Calculated properties

α-cristobalite SiO2(101) at a single-silanol coverage of 4.9 groups/nm², etch step (*O)2SiF2 + PF5(g) → (*O)SiF3 + *OPF4 (PF5 breaking the Si-O back bond; once the site has reacted with 1 HF), 1.63 nm² cell by transition-state theory on HSE06-D3(BJ)//r2SCAN+rVV10 (remark: r2SCAN+rVV10 missed its lab check on barriers; a barrierless path may exist) => log10 of the rate of crossing the barrier in s⁻¹ (from the gas at 1 Torr, per free site, 25 °C) -25.5, log10 of the rate of crossing the barrier in s⁻¹ (from the gas at 1 Torr, per free site, 250 °C) -15.1, log10 of the rate of crossing the barrier in s⁻¹ (from the gas at 1 Torr, per free site, 600 °C) -9.3, log10 of the rate constant of crossing the barrier in s⁻¹ (from the adsorbed state, 25 °C) -18.9, log10 of the rate constant of crossing the barrier in s⁻¹ (from the adsorbed state, 250 °C) -6.8, log10 of the rate constant of crossing the barrier in s⁻¹ (from the adsorbed state, 600 °C) -0.4